Simulation summary

When the interface of germanium with In₀.₁₈₇₅Ga₀.₈₁₂₅As₀.₆₈₇₅P₀.₃₁₂₅ grown on Ge(110) is calculated with HSE06 with spin–orbit coupling, the hole barrier from the first layer into the second layer is 0.659 eV, the calculated band gap Eg of the first layer is 0.716 eV and the calculated band gap Eg of the second layer is 1.386 eV.
When orthorhombic Pd₃S(110)/perovskite yttrium scandate (100) is calculated with r2SCAN+rVV10 with HSE06 band edges (remark: this method failed a lab check: a barrier's change between two metals on one substrate), the n-type SBH is 3.52 eV and the p-type SBH is 2.78 eV.
When PdSn₄ on zinc oxide (0001) is calculated with r2SCAN with HSE06 band edges (remark: this method failed its lab check), the n-type SBH is 0.27 eV and the p-type SBH is 2.23 eV.
We ran r2SCAN+rVV10 with HSE06 band edges on zircon-type zirconium silicate (100) deposited on zircon-type hafnium silicate (100) and found that its hole barrier from the film into the substrate is -0.13 eV and its electron barrier from the substrate into the film is -0.93 eV.
We ran DFT (r2SCAN) on Gd₅Si₃ on silicon(001), with Al segregation and found that its interfacial energy per unit area (γ_int) is 0.22 J/m2.
We ran r2SCAN with HSE06 band edges on VPd2 on InP(001) (remark: this method failed its lab check) and found that its n-type SBH is 0.45 eV and its p-type SBH is 0.89 eV.
When amorphous Y₀.₈Hf₀.₂O₁.₁₆N₀.₂₉ on gallium nitride is calculated with r2SCAN with hybrid band edges (remark: a learned potential made the glass), the valence-band offset ΔEv (barrier for holes) is -0.327 eV.
We ran r2SCAN+rVV10 with HSE06 band edges on the 1L germanium selenide/titanium nitride (110) interface (remark: the sheet didn't stay whole; this method failed a lab check: a barrier's change between two contacts, against spectra) and found that its n-type SBH is 0.915 eV and its p-type SBH is 0.955 eV.
When Y3Ge5 on diamond(111) is calculated with r2SCAN with HSE06 band edges (remark: this method failed its lab check), the n-type SBH is 4.11 eV and the p-type SBH is 1.19 eV.
We ran DFT (r2SCAN) on amorphous Hf₀.₇Pr₀.₃O₁.₃₅N₀.₃₄ on gallium nitride (remark: a learned potential made the glass) and found that its mass density of the insulator is 8.436 g cm⁻³ and its high-frequency dielectric constant of the insulator is 4.737.
We ran r2SCAN+rVV10 on orthorhombic ScAlN₂(110)/bcc molybdenum(110) (remark: an idealized interface; this method failed its lab check) and found that its inverse interface capacitance (electronic and ionic response) is -1.1 m²/F and its relaxed-ion interfacial contribution to the equivalent oxide thickness is -0.4 angstrom.
We ran r2SCAN+rVV10 on Cmcm ZrSi2(021) on F-43m GaAs(110) and found that its minimum atom–atom distance between film and substrate is 2.31 angstrom and its interface dipole is 0.46 eV.
When R-3m Bi3Se4(0001) on Fm-3m Xe(111) is calculated with r2SCAN+rVV10 with HSE06 band edges (remark: this method failed a lab check: a barrier's change between two metals on one substrate), the n-type SBH is 3.63 eV and the p-type SBH is 3.34 eV.
When orthorhombic ditungsten carbide (101)/monoclinic yttrium orthosilicate (10-1) is calculated with r2SCAN+rVV10, the minimum atom–atom distance between film and substrate is 1.97 angstrom and the interface dipole is 1.61 eV.
We ran r2SCAN+rVV10 on Pbam PbZrO3(001) on I-42d AgAlS2(101) and found that its work of separation per unit area is 1.51 J/m2, its minimum atom–atom distance between film and substrate is 1.76 angstrom and its interface dipole is -2.06 eV.
We ran r2SCAN+rVV10 with HSE06 band edges on the 1L tin disulfide/titanium(11-20) interface (remark: the sheet didn't stay whole; this method failed a lab check: a barrier's change between two contacts, against spectra) and found that its n-type SBH is 0.178 eV and its p-type SBH is 2.286 eV.